First-principles data

Q: What does SevenNet-l3i5 (machine-learned potential) give for FeCo7 (space group P-6m2) (remark: without LO-TO splitting)?
A: The highest zone-center phonon is 277 cm⁻¹.

Q: What does HSE06 give for SrPtO3 (space group P6322)?
A: The volume is 15 Å³ per atom.

Q: What does PET-OMAD-S (machine-learned potential) give for CdBe3S3Se (space group Pmm2)?
A: The shear modulus (Hill average) is 41.28 GPa, the Young's modulus (Hill average) is 105.4 GPa, the Poisson's ratio (Hill average) is 0.277, the longitudinal speed of sound in a polycrystal is 5.922 km/s, the transverse speed of sound in a polycrystal is 3.289 km/s and the elastic Debye temperature is 423.2 K.

Task: estimate the SevenNet-0 (machine-learned potential) result for Sr4AuZn3 (space group Pmm2).
Answer: bulk modulus 23 GPa

Q: What does PBEsol give for kesterite Cu2ZnGeTe4 (+1% strain applied along the [001] axis)?
A: The energy relative to the unstrained cell is 0.295 meV/atom and the uniaxial stress, positive in tension is 0.450 GPa.

Q: What does r2SCAN+D3(BJ) give for C20H16Br2 (space group P-1) (under biaxial strain of +1.6% in the (001) plane, other dimensions fixed)?
A: The calculated band gap is 3.3 eV.

Task: estimate the vdW-DF-cx result for YGe3 (space group Cmcm) (under 2 GPa).
Answer: calculated band gap 0.0 eV

Q: What does PET-OMat-S (machine-learned potential) give for LaPb2BiO6 (space group R-3)?
A: The volume is 17 Å³ per atom.